Crystal, Space group, Case, expt., Theory, Remark, Effective mass of electrons [m₀]
8H-SiC, -, +1.6% (0001) biaxial strain, "unstrained SiC (α, P63mc): electron mass 0.6 m_e (averaged effective mass)", DFT (PBE), -, 0.39
GeSi2N4, "Pm, No. 6", -, -, GFN1-xTB (tight binding), -, 0.88
PbSnSSe, "Amm2, No. 38", -, -, r2SCAN+rVV10, -, 0.21
antifluorite Li2Te, -, at 0.5 GPa, -, r2SCAN+D3(BJ), -, 0.34
LiCaP, "P-62m, No. 189", "under biaxial strain of +2% in the (0001) plane, other dimensions fixed", -, DFT (PBEsol), -, 0.36
alpha-NaFeO2-type LiInSe2, -, constrained to the LiGdSe2 lattice, -, revTPSS, -, 0.39
RbLaSn2O6, "P4/mmm, No. 123", +1.5% (100) biaxial strain, -, DFT (PBEsol), -, 0.18
ordered Hf0.5Zr0.5O2, "Pc, No. 7", at 10 GPa, -, mBJ, doubtful, 2.07
WMo2S6, "P3m1, No. 156", "ε_[11-20] = -2%, uniaxial", -, PBE+D3(BJ), doubtful, 0.58
InTaO4, "P-4m2, No. 115", at 2 GPa, -, DFT (PBEsol), doubtful, 0.75
zinc-blende ZnO, -, -1.5% (111) biaxial strain, "unstrained ZnO (wurtzite, P63mc): electron mass 0.28 m_e (isotropic)", DFT (PBEsol), -, 0.12
In6P5As, C222, -, -, WC, -, 0.03